Computed values

[scalar-relativistic LDA] neutral Br atom interacting with a neutral Sn atom in vacuum, lowest electronic state found, relative to the separate atoms (remark: not checked against measurements): interaction energy (1.3 Å apart) = 55.28 eV, interaction energy (1.4 Å apart) = 35.98 eV, interaction energy (1.5 Å apart) = 22.78 eV, interaction energy (1.6 Å apart) = 13.69 eV, interaction energy (1.8 Å apart) = 3.174 eV, interaction energy (2 Å apart) = -1.610 eV